Computed values

HSE06 on r²SCAN geometries run on InGaZnO₄ (amorphous, low density, 4.75 g/cm³), In atom (bonded to 4 O and 1 H; to 6 O without the defect; 2.17 Å from the defect) at an O vacancy holding two H (charge 0; as two H on metals; the missing O was bonded to 2 In and 1 Ga; nearest metals Ga at 1.9 Å, In at 2.3 Å, In at 2.3 Å, In at 3.5 Å and Zn at 4.0 Å) (remark: such values missed their lab check, which had only other elements; a learned potential made the glass) finished: ¹¹⁵In nuclear quadrupole coupling constant (C_Q) = 512 MHz